First-principles data

Formula; Space group; Case; Method; Remark; Result
rhombohedral TiSn₃S₆Se₂; #166; -; PET-OMAD-S (machine-learned potential); -; volume 22.9 Å³/atom
rock-salt cadmium oxide; -; (001) in-plane biaxial strain of +1.6%, no out-of-plane cell relaxation; r²SCAN+D4; -; density of states within about 0.2 eV of the Fermi level 0.073 states/eV per atom
triclinic C₃H₆N₈; #2; 0.5 GPa; r²SCAN+D3(BJ); doubtful: two programs disagree under rVV10; lattice constant b 6.931 Å
tetragonal K₂NiH₄; #139; sheared by +0.75% between the [001] and [100] axes; HSE06; -; calculated band gap 3.15 eV